Computed values

With DD-PBE0 on HSE06 geometries, we obtain for a titanium substitutional on boron in boron nitride (BN) [#216] (charge 0, spin 1/2, about D2d symmetry, nucleus: B with 4 N at 1.56 Å, 3.62 Å from the atom with the most spin, mean of 2 alike) a ¹¹B isotropic HFCC of 0.00 MHz, a b(¹¹B) (A∥ = a + 2b) of 0.51 MHz, a ¹¹B quadrupolar coupling constant CQ of -0.05 MHz and a Voronoi spin population of the atom of 0.000 electrons.